Formula  Space group  System  Functional  Remark  Result  lab value
Co2CdSi  Cmmm  -  HSE12  -  DOS near EF (about ±0.4 eV) 0.274 states/eV per atom  -
Ni-In compound Ni3In4  C2/m  (001) surface, 9.8 Å film  r²SCAN  -  surface energy 1.03 J m-2  -
theta-CuGa2  -  (001) surface, 11.5 Å film  HSE06  doubtful  workfunction 4.74 eV  -
KMnCO3F  P-6c2  Au(Mn) defect, 1 in 6  PBEsol  not the ground state  computed electronic gap between occupied and empty levels 0.000 eV  -
ordered Mg0.375Zn0.625S  P3m1  P(S) defect (site 5 of 8), 1 in 24  r²SCAN  -  substitutional energy 3.77 eV  -
MnP-type NiGe  -  (010) surface, 5.1 Å film  PBEsol  -  workfunction 4.57 eV  -
Cu4In2SnSb  Pm  -  vdW-DF-cx  doubtful: it includes the strain energy of another functional's geometry  E_mix (ref. Cu2InSn and Cu2InSb, both Pmc21) 1.637 meV atom⁻¹  -
WMoS3Te  Pm  neutral Mo-on-W antisite (next to 5 S and 1 Te), 24-atom cell, from the pure elements  HSE06+D3(BJ)  doubtful: it includes the strain energy of another functional's geometry  formation energy -0.28 eV  -
Cd7S5Se2  I-4m2  -  HSE06  -  computed maximum gap around the Fermi energy 1.836 eV; computed electronic gap between occupied and empty levels 1.836 eV  -
CaTiGeO5  C2/c  Cl substituting for O (next to 1 Ge), 1 in 20  HLE16  -  net μ_spin per cell 1 μ_B; maximum atom-resolved spin moment 0.637 μ_B  -
O1-NiO2  P-3m1  In substituting for Ni, 1 in 9  HLE16  doubtful  net μ_spin per cell 0.002 μ_B; maximum atom-resolved spin moment 0.002 μ_B  -
La5Ge2Te  Fmmm  Bi(Ge) defect (site 2 of 2), 1 in 8  HSE06  -  substitutional energy -0.03 eV  -
Mg-La-Cu-Ga compound MgLaCuGa2  I-4m2  (100) surface, 8.5 Å film  HSE06  -  workfunction 3.08 eV  -
RuCo5Cu2  P-6m2  Au substituting for Cu, 12.5% Au  PBEsol  -  DOS near EF (about ±0.4 eV) 1.015 states/eV per atom; spin polarisation near the Fermi level -33.91 %; net μ_spin per cell 31.46 μ_B; maximum atom-resolved spin moment 1.636 μ_B  -
TaMo3Se6Te2  P-6m2  -  r²SCAN+D3(BJ)  doubtful: the cell's symmetry or starting geometry may have kept it from a lower structure  DOS near EF (about ±0.4 eV) 0.261 states/eV per atom  -
ScZr5N6 (scandium zirconium nitride)  C2/m  O(N) defect (site 1 of 2), 1 in 18  LDA  doubtful: it includes the strain energy of another functional's geometry  substitutional energy -1.45 eV  -
Sb3AsP12  R3m  -  HSE06+D3(BJ)  -  DOS near EF (about ±0.4 eV) 0.141 states/eV per atom  -
Sc3As2S  Immm  (010) surface, 10.7 Å film  HSE06  -  workfunction 3.34 eV  -
B1 NpSe  -  -  LDA  -  computed bandgap 0.00 eV  -
Zr3Se4Te2  -  freestanding sheet  TASK  -  CBM depth below vacuum 4.68 eV  -
Cr5MnSi2 (chromium manganese silicide)  P-4m2  neutral V(Si) defect, 32-atom cell  r²SCAN  -  average outward relaxation of the first-neighbor shell around the defect -0.054 Å; maximum displacement of a host atom from its unrelaxed position 0.068 Å  -
ZrRuSi (zirconium ruthenium silicide)  Cc  neutral Ru(Zr) defect (11-fold site), 36-atom cell, from the pure elements  rMS-RPBEl  doubtful: it includes the strain energy of another functional's geometry  formation energy 2.15 eV  -
Au4Cu  I4/mmm  (101) surface, 11.3 Å film  HSE06  doubtful: it includes the strain energy of another functional's geometry  surface energy 1.11 J m-2  Cu0.2Au0.8 (alloy): mean surface energy = 1.14 J/m² (1123 K)
Y-Sc-Ni compound YSc3Ni4  R-3m  (10-10) surface, 6.4 Å film  GAM  -  workfunction 3.11 eV  -